Within HSE06, La on Al's site next to a vacancy of O in alpha-Al2O3 (R-3c) (charge +1, spin 1/2, about C1 symmetry, nucleus: O with 4 Al at 1.85 to 1.98 Å, 1.95 Å from the atom with the most spin) is found to have an isotropic ¹⁷O hyperfine coupling a of -52.1 MHz, an axial ¹⁷O hyperfine coupling b (A∥ = a + 2b) of -7.40 MHz, a quadrupole coupling eQVzz/h of ¹⁷O of 2.60 MHz, a field-gradient asymmetry η of 0.35, a net spin on the atom (in its Voronoi cell) of 0.052 electrons and a net s spin on the atom (in its PAW sphere) of 0.006 electrons.

Within PBEsol on HSE06 geometries, a complex of nitrogen at the oxygen position and calcium at the hafnium position (NO–CaHf) in monoclinic hafnium dioxide (charge -2, spin 1/2, on the O site with 4 Hf at a mean 2.20 Å, about C1 symmetry, nucleus: O with 4 Hf at 2.11 to 2.30 Å, 2.6 Å from the atom with the most spin) is found to have an isotropic ¹⁷O hyperfine coupling a of -11.4 MHz, an axial ¹⁷O hyperfine coupling b (A∥ = a + 2b) of -5.96 MHz and a net spin on the atom (in its Voronoi cell) of 0.036 electrons.

Within DD-PBE0 on HSE06 geometries, barium at the zirconium position (BaZr) in monoclinic zirconium oxide (P2$_1$/c) (charge -1, spin 1/2, about C1 symmetry, nucleus: O with 1 O at 2.05 Å and 4 Zr at 2.14 to 2.74 Å, with the most spin) (remark: this charge is never the stable one) is found to have an isotropic ¹⁷O hyperfine coupling a of -80.1 MHz, an axial ¹⁷O hyperfine coupling b (A∥ = a + 2b) of -83.5 MHz, a quadrupole coupling eQVzz/h of ¹⁷O of -7.40 MHz and a net spin on the atom (in its Voronoi cell) of 0.512 electrons.